[DFT-PBEsol] Mg-Si co-doped wurtzite AlN with 16.7% Mg and 16.7% Si on the cation sites, biaxially strained (-3%) (0001) film, single Al₃₂Mg₈Si₈N₄₈ SQS, coherent polarization reversal through the layered hexagonal phase (remark: the same calculation in r2SCAN+rVV10 missed its lab check; real films switch at far lower fields): Ec,int from the path's maximum slope, forward direction = 49.6 MV/cm, intrinsic Ec from the steepest slope of the path (backward) = 50.7 MV/cm
[DFT-r2SCAN] Zn-Zr co-doped wurtzite GaN with 8.33% Zn and 8.33% Zr on the cation sites, biaxially strained (+2%) (0001) film, single Ga₄₀Zn₄Zr₄N₄₈ SQS, coherent polarization reversal through the layered hexagonal phase (remark: the same calculation in r2SCAN+rVV10 missed its lab check; real films switch at far lower fields): Ec,int from the path's maximum slope, forward direction = 30.0 MV/cm, intrinsic Ec from the steepest slope of the path (backward) = 30.1 MV/cm
[DFT-PBEsol] S-substituted polar orthorhombic Hf₀.₅Zr₀.₅O₂ (Pca2_1) with S on 6.25% of the anion sites, stress-free, single Hf₁₆Zr₁₆O₆₀S₄ special quasirandom structure, collective polarization reversal through the Pbcm intermediate with oxygen crossing the cation planes (remark: the same calculation in r2SCAN+rVV10 missed its lab check; real films switch at far lower fields): Ec,int from the path's maximum slope, forward direction = 9.1 MV/cm, intrinsic Ec from the steepest slope of the path (backward) = 9.2 MV/cm
[DFT-PBEsol] polar orthorhombic (Pca21) HfO2 with Sc on 6.25% of the cation sites and compensating vacancies on 1.56% of the O sites, (001) film at +1% biaxial strain, one quasi-random Hf30Sc2O63 cell, uniform polarization reversal with oxygen crossing the cation planes, through Pbcm (remark: the same calculation in r2SCAN+rVV10 missed its lab check; real films switch at far lower fields): Ec,int from the path's maximum slope, forward direction = 18.1 MV/cm, intrinsic Ec from the steepest slope of the path (backward) = 18.0 MV/cm
[DFT (LDA)] polar orthorhombic (Pca21) Hf0.25Zr0.75O2 with Sr on 3.12% of the cation sites and compensating vacancies on 1.56% of the O sites, stress-free, one quasi-random Zr24Hf7SrO63 cell, uniform polarization reversal through the tetragonal structure (remark: the same calculation in r2SCAN+rVV10 missed its lab check; real films switch at far lower fields): Ec,int from the path's maximum slope, forward direction = 8.9 MV/cm, intrinsic Ec from the steepest slope of the path (backward) = 5.6 MV/cm
[DFT-PBEsol] Mg-Ge co-doped wurtzite AlN with 12.5% Mg and 12.5% Ge on the cation sites, unstressed, one Al₃₆Mg₆Ge₆N₄₈ SQS, uniform polarity inversion across the flat-layer hexagonal state (remark: the same calculation in r2SCAN+rVV10 missed its lab check; real films switch at far lower fields): Ec,int from the path's maximum slope, forward direction = 27.4 MV/cm, intrinsic Ec from the steepest slope of the path (backward) = 27.3 MV/cm
[r²SCAN+rVV10] polar orthorhombic (Pca21) Hf0.75Zr0.25O2 with Ti on 3.12% of the cation sites, stress-free, one quasi-random Hf23Zr8TiO64 cell, uniform polarization reversal with oxygen crossing the cation planes, through Pbcm (remark: this method missed its lab check; real films switch at far lower fields): Ec,int from the path's maximum slope, forward direction = 15.8 MV/cm, intrinsic Ec from the steepest slope of the path (backward) = 15.9 MV/cm
[DFT (LDA)] Pca2₁ HfO₂ with 6.25% Y on cation sites, compensated by vacancies on 1.56% of O sites, (001)-oriented film at +1% epitaxial strain, biaxial, one Hf₃₀Y₂O₆₃ special quasirandom structure, uniform switching through the Pbcm phase, oxygen ions passing through the cation planes (remark: the same calculation in r2SCAN+rVV10 missed its lab check; real films switch at far lower fields): Ec,int from the path's maximum slope, forward direction = 18.6 MV/cm, intrinsic Ec from the steepest slope of the path (backward) = 18.0 MV/cm